DFT results

- a-HfO2-coated WSe2 monolayer, W atom (bonded to 5 Se at 2.48 to 2.53 Å and 1 W at 3.14 Å; 2.6 Å from the defect's centre; 3.1 Å into the monolayer WSe2 from the other interface) at a Se vacancy (charge -2; 1.6 Å into the monolayer WSe2 from the interface) in a stack: r2SCAN ΔSCF on HSE06+D3(BJ) geometries (remark: atoms' shifts narrowly missed their lab check; one small model of the interface) W 4f chemical shift relative to the same atom in the absence of the defect -1.29 eV